Simulation summary

ZrSc3K3S8 (R-3m, No. 166) by r2SCAN meta-GGA -> valence-band hole effective mass within the ab plane 0.49 m₀, m*h,∥c 13 m₀
PtSrBr6 (C2/c, No. 15) by r2SCAN+rVV10 -> hole effective mass along a direction 18° from [10−1] 2.1 m₀, mh* along b 4.2 m₀, hole effective mass along a direction 13° from [101] 7.6 m₀
MnPbNa2Cl6 (R3, No. 146) by r2SCAN+U+rVV10 -> valence-band hole effective mass within the ab plane 3.5 m₀, m*h,∥c 2.8 m₀
CrCoCsF6 (C2/m, No. 12) by r2SCAN+U -> mh* along b 22 m₀, hole band mass in a direction inclined at 14° to [100] 29 m₀
Sc2MnRb2S6 (C2/m, No. 12) by r2SCAN meta-GGA -> mh* along b 0.47 m₀, hole effective mass along [100] 0.64 m₀, hole effective mass perpendicular to the ab plane 32 m₀
K3CoCl5 (I4/mcm) by r2SCAN+U+rVV10 -> valence-band hole effective mass within the ab plane 7.1 m₀, m*h,∥c 11 m₀
TlCs3O2 (Pmmn, No. 59) by r2SCAN+rVV10 -> hole effective mass along [100] 1.5 m₀, m*h,∥c 3.4 m₀, mh* along b 20 m₀
AmCs4O6 (R-3c, No. 167) by r2SCAN meta-GGA -> valence-band hole effective mass within the ab plane 12 m₀, m*h,∥c 1.2 m₀
HgSrF6 (R-3m, No. 166) by r2SCAN meta-GGA -> valence-band hole effective mass within the ab plane 2.5 m₀, m*h,∥c 1.0 m₀
MgH2F14As2 (P-1, No. 2) by r2SCAN+rVV10 -> hole effective mass along a direction 20° from [1−1−1] 38 m₀
Bi2SnS4 (C2/m) by r2SCAN+rVV10 -> hole effective mass at 26° from the c* axis 0.16 m₀, mh* along b 0.63 m₀, hole effective mass along a direction 7° from [10−1] 2.0 m₀
C17H13NO4 (P21) by r2SCAN+rVV10 -> mh* along b 9.4 m₀, hole effective mass at 17° from the c* axis 15 m₀, hole band mass in a direction inclined at 17° to [100] 38 m₀
CrKSe2 (R3m, No. 160) by r2SCAN meta-GGA -> valence-band hole effective mass within the ab plane 1.7 m₀
LaSbO3 (P2_1/m, No. 11) by r2SCAN+rVV10 -> hole effective mass along [100] 0.59 m₀, mh* along b 0.82 m₀, hole effective mass perpendicular to the ab plane 21 m₀
CaCs3F7 (Cm, No. 8) by r2SCAN meta-GGA -> effective hole mass along a direction tilted 10° from the normal to the b–c plane 23 m₀, mh* along b 29 m₀
NiSrOS (P4/nmm, No. 129) by r2SCAN meta-GGA -> valence-band hole effective mass within the ab plane 0.86 m₀, m*h,∥c 27 m₀
Tm2Te4O11 (C2/c, No. 15) by r2SCAN meta-GGA -> hole mass 3° off the c-axis 1.1 m₀, mh* along b 6.8 m₀, effective hole mass along a direction tilted 3° from the normal to the b–c plane 7.0 m₀
Hg2GeSe4 (I-4, No. 82) by r2SCAN+rVV10 -> valence-band hole effective mass within the ab plane 0.67 m₀, m*h,∥c 0.69 m₀
SnThTl2S4 (P2/m, No. 10) by r2SCAN+rVV10 -> hole effective mass along a direction 18° from [101] 0.24 m₀, mh* along b 0.27 m₀, hole effective mass along a direction 14° from [10−1] 1.4 m₀
RbPbVO5 (C2/c) by r2SCAN meta-GGA -> effective hole mass along a direction tilted 4° from the normal to the b–c plane 3.2 m₀, hole mass 4° off the c-axis 4.4 m₀
C7H5I2O2Re (C2/m, No. 12) by r2SCAN+rVV10 -> hole mass 13° off the c-axis 2.1 m₀, effective hole mass along a direction tilted 13° from the normal to the b–c plane 11 m₀, mh* along b 12 m₀
CdGeIrO6 (P-31c) by r2SCAN meta-GGA -> valence-band hole effective mass within the ab plane 3.5 m₀, m*h,∥c 3.4 m₀
Ag5BF8 (I-4, No. 82) by r2SCAN meta-GGA -> valence-band hole effective mass within the ab plane 8.9 m₀, m*h,∥c 17 m₀
CrPaP2O8 (C2/m, No. 12) by r2SCAN+U -> mh* along b 5.9 m₀
AgLiBr4 (C2/c, No. 15) by r2SCAN+rVV10 -> effective hole mass along a direction tilted 15° from the normal to the b–c plane 1.1 m₀, mh* along b 1.1 m₀, hole mass 15° off the c-axis 5.1 m₀
Ag2BaS2 (I4_1/amd, No. 141) by r2SCAN+rVV10 -> valence-band hole effective mass within the ab plane 0.56 m₀, m*h,∥c 2.5 m₀
Au5Er2F21 (P-1, No. 2) by r2SCAN meta-GGA -> hole band mass in a direction inclined at 9° to [100] 25 m₀, hole effective mass along a direction 15° from [01−1] 28 m₀, hole effective mass along a direction 13° from [011] 46 m₀
MoLa2O6 (I4_1/acd, No. 142) by r2SCAN meta-GGA -> valence-band hole effective mass within the ab plane 1.9 m₀
Cs2Te2 (Pbam, No. 55) by r2SCAN+rVV10 -> m*h,∥c 0.37 m₀, hole effective mass along [100] 1.8 m₀, mh* along b 2.1 m₀
Li3AgN4O12 (R32, No. 155) by r2SCAN meta-GGA -> valence-band hole effective mass within the ab plane 11 m₀, m*h,∥c 10 m₀
B2TeO5 (C2/c, No. 15) by r2SCAN+rVV10 -> hole effective mass along a direction 14° from [101] 5.9 m₀, mh* along b 11 m₀, hole effective mass along a direction 16° from [10−1] 13 m₀
MnNiCa3O6 (R-3c, No. 167) by r2SCAN+U -> valence-band hole effective mass within the ab plane 5.1 m₀, m*h,∥c 3.3 m₀